First-principles data

1. (111) ISF in fcc Cu₀.₉₁₇Ag₀.₀₈₃ solid solution with random site occupancy, without solute segregation: r²SCAN (remark: rough) normal expansion of the fault 0.02 Å
2. V_O in a-InGaZnO₄, S6 (168-atom structural model): r²SCAN (remark: a learned potential made the glass; not checked against measurements; the RPA puts such levels lower in energy) (+2/0) charge transition level below the conduction band minimum, between the most stable site of each charge state -0.45 eV
3. bare Cu(111) surface relative to amorphous HfO₂ with 6.7 OH nm⁻², initial uptake of (cyclopentadienyl)tris(dimethylamido)hafnium after the inhibitor (dimethylamino)trimethylsilane (100 Pa; a full layer wherever it stays), precursor supplied at 10 Pa: transition-state theory on rev-vdW-DF2//r2SCAN+rVV10 (no better than guessing on published processes) (remark: this method missed its lab check on sticking probabilities; first steps on ideal surfaces, not a film's selectivity; one patch of a glass that a learned potential made; this approach missed its lab check on selectivity; uptake on Cu(111) may be too high; uptake on HfO2 is rough) log10 of the uptake rate ratio of Cu(111) to HfO₂ at 150 °C 27.0, log10 of the uptake rate ratio of Cu(111) to HfO₂ at 250 °C 22.7
4. amorphous SiO2 with 4.1 OH per nm², reaction O-[C4H12NSi]* + HfCl4 → O-HfCl3* + [C4H12NSi]Cl at a full inhibitor layer of bis(dimethylamino)dimethylsilane (bound by SiMe2(NMe2)2 + H* → SiC4H12N* + C2H7N; 2.1 per nm²), less one molecule per cell,, 1.45 nm² cell, gas at 10 Pa: transition-state theory on ωB97M-V//r2SCAN+rVV10 (remark: not checked against measurements; one patch of a glass that a learned potential made; the reference layer relaxed to a lower form; the slab has a lower form; with estimated vibrations) common logarithm of the forward reaction rate coefficient (per second, from the adsorbed state) at 250 °C -6.3
5. monoclinic P21/c ZrO₂, coherent with the (111) plane of the polar phase at 0% biaxial strain, in its own most stable orientation: r2SCAN+rVV10 (remark: the monoclinic phase is strongly distorted) Bader charge of Zr (average) 2.69 e, Bader charge of O (average) -1.35 e
6. clean RuAl(110) slab, O atom (bonded to C and Si, and to Al of the surface; one of 2 alike) of intact adsorbed Si(OEt)4, coverage = 1.00/nm2: RPBE ΔSCF on r2SCAN+rVV10 geometries (remark: its lab check passed, but had no case like this; at best metastable, as a reacted form is lower) O 1s binding energy (referenced to the Fermi level, calibrated to one measured line) 531.47 eV
7. beta-Si3N4 [P63/m], P on Si's site next to P on Si's site, charge -2, atom: P with 2 N at 1.79 to 1.80 Å and 1 Si at 2.23 Å, part of the defect: r²SCAN net Bader charge on P in the ground state 0.63 e
8. the reaction RuCl2(CO)3(g) + 2 SiH(CH3)3(g) → Ru(s) + 2 SiCl(CH3)3(g) + 3 CO(g) + H2(g): ωB97M-V with measured sublimation enthalpies (remark: this method missed its lab check) ΔH_rxn(298 K) -1.53 eV
9. reaction cyclo[CH2CH2CH2CH2CH2CH2CHCH]* → cyclo[CH2CH2CH2CHCH2CH2CHCH]* + H* on IrAl(110): non-spin-polarized r2SCAN+rVV10//rev-vdW-DF2 in VASP (remark: the same calculation in rev-vdW-DF2 missed its lab check; these minima needn't be the lowest) ΔE‡_fwd relative to the local minimum adjoining the TS on the reactant side 0.761 eV, reverse Ea from the product-side minimum next to the TS 0.328 eV
10. one Sn atom on a free-standing octahedral (1T) SnS₂ monolayer missing one S atom from its upper face, deposited from above, final relaxed position, 47 atoms in the periodic sheet: r2SCAN+rVV10 E_HOMO vs. vacuum level on the side with the atom -5.85 eV, lowest unoccupied eigenvalue aligned to the electrostatic vacuum potential on the atom's side -4.94 eV
11. pair of neutral V atoms in vacuum, lowest-energy state found, separate α and β spatial orbitals: scalar-relativistic r2SCAN expectation value of S² at a separation of 0.2 Å 0.41, expectation value of S² at a separation of 0.25 Å 2.01, expectation value of S² at a separation of 0.3 Å 2.01, expectation value of S² at a separation of 0.35 Å 2.00, expectation value of S² at a separation of 0.4 Å 2.00, expectation value of S² at a separation of 0.45 Å 2.02
12. gas-phase reaction Mo(CO)5 + Si(OH)(CH3)(OSiH3)2 → MoH(OSi(CH3)(OSiH3)2)(CO)5, second reactant: a molecular model of a silanol beside a methyl; surface modeled: a low-k organosilicate: PW6B95-D3(BJ)//ωB97X-D3(BJ) (remark: not checked against measurements) enthalpy of activation at 298 K (singlet pathway, from separated reactants) 69.3 kJ/mol
13. metathesis reaction Ga(C₂H₅)₃ + SiH₂Cl₂ → Ga(C₂H₅)₂Cl + SiH₂ClCH₂CH₃ in the gas phase: ωB97X-D3(BJ) new Ga–Cl bond length in the first product 2.17 Å, Mayer bond order of the new Ga-Cl bond in the first product 1.03, Hirshfeld charge of Ga in the first product 0.51 e, Si-C distance (new bond, second product) 1.86 Å, Mayer bond order (MBO) of the newly formed Si–C bond in the second product 1.08, q(Si) (Hirshfeld, second product) 0.34 e
14. TiO₂ in its rutile form, (100) film at +2% biaxial strain, space group Pnn2, the ideal rutile cell's axes: r2SCAN+rVV10 (remark: this method missed its lab check; functionals disagree on how polar it is; the cell is polar, so this may be a frozen ferroelectric's response; r2SCAN+rVV10 missed a lab check of how strain shifts anatase's soft mode; undoped rutile TiO2 comes out much too soft) soft TO mode frequency for E ∥ a 118 1/cm, frequency of the b-polarised soft phonon 88 1/cm, soft-mode wavenumber along c 114 1/cm, a-axis soft-mode contribution normalized to the a-axis ionic dielectric constant 0.99, soft-mode fraction of the ionic dielectric tensor component ε_ion,bb 0.99, soft-mode dielectric strength normalised to the sum over all polar phonons (E ∥ c) 1
15. gaseous GaBr2I, name: dibromoiodogallium: ωB97X-D3(BJ) Ga–Br distance (center to ligand) 2.254 Å, Ga-I internuclear distance 2.431 Å, Br–Ga–Br interatomic angle 119 °, min ∠Br-Ga-I 120 °, widest angle at gallium between Ga–Br and Ga–I bonds 121 °
16. NH₂/NH₃-terminated AlN(0001) (3:1 ratio, all surface Al atoms capped), band of the antisymmetric N-H stretch of weakly hydrogen-bonded NH2 bonded to Al (6 modes per cell), A_cell = 1.0 nm²: r2SCAN+rVV10 (remark: the slab has an unscreened polarization field) average length of the bonds undergoing the stretching vibration 1.011 Å, axial component of the bond's Cartesian interatomic force constant 41.4 eV/Å², dHB(H···N) 2.35 Å